First-principles data

Crystal  Symmetry  Case  Theory  Remark  Result
NbCo2  Fd-3m  Mn substituting for Nb, 1 in 8  DFT (r2SCAN)  -  density of states within about 0.4 eV of the Fermi level 1.028 states/eV per atom; spin polarisation near the Fermi level -14.36 %; net spin moment of the cell 29.45 μB; largest spin moment on one atom 3.663 μB
Mg13Ag2  P-1  Pb substituting for Ag, 1 in 6  MS2  doubtful  density of states within about 0.4 eV of the Fermi level 0.356 states/eV per atom